hexagonal Hf₅Ge₃ (space group P6₃/mcm, no. 193)
functional: DFT-r2SCAN
near-Fermi-level density of states (DOS, window half-width ≈ 0.4 eV): 0.454 states/eV per atom

trigonal ordered Hf₀.₇₅Ti₀.₂₅P (space group P3̄m1, no. 164)
functional: TM
near-Fermi-level density of states (DOS, window half-width ≈ 0.4 eV): 0.312 states/eV per atom

rhombohedral Co₂PtAl₄ (space group R3̄m, no. 166), R-3m order with 50% unlike pairs
functional: BEEF-vdW
near-Fermi-level density of states (DOS, window half-width ≈ 0.4 eV): 0.465 states/eV per atom

orthorhombic Sn₃Pb₃C₄Ge₂ (space group Pmm2, no. 25), -3% uniaxial strain along [100]
functional: DFT-r2SCAN
near-Fermi-level density of states (DOS, window half-width ≈ 0.4 eV): 0.153 states/eV per atom
strain energy: 7.977 meV/atom
axial stress under uniaxial loading (tensile positive): -3.876 GPa